Calculations on the dissociation of adsorbed OH into adsorbed H and O on Ir(211) with harmonic transition-state theory on r2SCAN+rVV10//rev-vdW-DF2 (remark: the same calculation in rev-vdW-DF2 missed its lab check on barriers) yield a log10 kf(200 °C) in s⁻¹ of 4.1, a log10 kf(300 °C) in s⁻¹ of 5.6, a log10 kf(400 °C) in s⁻¹ of 6.7 and a log10 kb (s⁻¹ per site, unit coverages) at 300 °C of 2.0.